When HCl adspecies on the Si termination of tetragonal MoSi2(112) is calculated with rev-vdW-DF2 (remark: this method missed its lab check), the adsorption energy E_ads (negative = bound) is -0.27 eV.
When Cl2 adsorbed on OH-terminated amorphous SiO2 (4.1 OH nm⁻²) (molecular adsorption, coverage 0.69 nm⁻²) is calculated with HSE06-D3//r2SCAN+rVV10 (remark: the same calculation in r2SCAN+rVV10 missed its lab check; one small patch, and a learned potential made the glass; the surface is metastable, as it has a lower form), the adsorption energy (negative if bound) is -0.47 eV.
We ran RPBE-D3//r2SCAN+rVV10 on adsorbed AlCl3 on β-Si3N4(10-10) with surface densities of 4.5 nm⁻² NH2 and 4.5 nm⁻² NH (molecular adsorption, coverage 0.76 nm⁻²) (remark: not checked against measurements; counts from the monomer, though the vapour can be largely dimers) and found that its adsorption energy (negative if bound) is -2.42 eV.
We ran rev-vdW-DF2 on RuO4 adsorbed on Ru(0001) with a precoverage of 7.9 NH nm⁻² (slab cell with a surface area of 1.02 nm²) (remark: this method missed its lab check on clean surfaces; the layer rearranges into a higher form than its reference, and a lower one may exist; an adsorbed state may be short-lived) and found that its adsorption energy E_ads (negative = bound) is -3.51 eV.
When adsorbed SiH3N(C(CH3)(NCH3))(CH3) on δ-Ni2Si(100) (Ni termination, lattice parameters b < a < c) is calculated with rev-vdW-DF2 (remark: this method missed its lab check; some starts fell apart, so it may be short-lived), the adsorption energy E_ads (negative = bound) is -2.82 eV and the formation energy with CH4(g), NH3(g), SiH4(g) and H2(g) as reference species is 1.45 eV.
We ran rev-vdW-DF2//r2SCAN+rVV10 on Hf(NMe2)4 adsorbed on bare MgO(100) (molecular adsorption, coverage 0.71 nm⁻²) (remark: not checked against measurements) and found that its adsorption energy (negative if bound) is -1.40 eV.
We ran rev-vdW-DF2 on SiBr4 adspecies on the Si termination of tetragonal WSi2(112) (remark: this method missed its lab check) and found that its adsorption energy E_ads (negative = bound) is -0.53 eV and its formation energy E_f with respect to gaseous HBr, SiH4 and H2 is -3.52 eV.
When N,N'-diisopropylacetamidine adsorbed on hydroxylated α-Al2O3(0001), with 15.3 bridging OH per nm² (molecular adsorption, coverage 0.73 nm⁻²) is calculated with r2SCAN+rVV10 (remark: not checked against measurements), the adsorption energy (negative if bound) is -0.91 eV.